Calculated properties

CGeSi3 in #160; PET-MAD-S 1.6 (machine-learned potential); frequency of the lowest Γ-point optical mode (negative values denote imaginary frequencies) 67.22 cm⁻¹
BaCdGa3 in I-4m2; PET-MAD-S 1.6 (machine-learned potential); frequency of the lowest Γ-point optical mode (negative values denote imaginary frequencies) 56.58 cm⁻¹
Bi2BaLi4 in #166; DFT-PBEsol; frequency of the lowest Γ-point optical mode (negative values denote imaginary frequencies) 46.14 cm⁻¹; direction-averaged lattice contribution to the thermal conductivity at room temperature 2.600 W m-1 K-1; κL perpendicular to c at room temperature 3.025 W m-1 K-1; κL,c(300 K) 1.751 W m-1 K-1; directionally averaged lattice thermal conductivity at room temperature without isotope scattering 2.610 W m-1 K-1
Cd8S6SeTe in #160, -2% axial strain in the [0001] direction; Stillinger-Weber (force field); frequency of the lowest Γ-point optical mode (negative values denote imaginary frequencies) 29.73 cm⁻¹
CdSiF6 in R-3, +2% biaxial strain in the (10-10) plane; DFT-HSE06; frequency of the lowest Γ-point optical mode (negative values denote imaginary frequencies) 76.07 cm⁻¹
InZn2AgSe4 in #121, biaxially strained by -4.5% in the (001) plane, cell otherwise fixed; DFT-r2SCAN; frequency of the lowest Γ-point optical mode (negative values denote imaginary frequencies) 27.48 cm⁻¹
Ag3SeO4F in P-43m; HISS; frequency of the lowest Γ-point optical mode (negative values denote imaginary frequencies) 48.95 cm⁻¹
Al4S4TeSe in #8, -4.5% biaxial strain parallel to (100); HSE06+D3(BJ); frequency of the lowest Γ-point optical mode (negative values denote imaginary frequencies) 55.19 cm⁻¹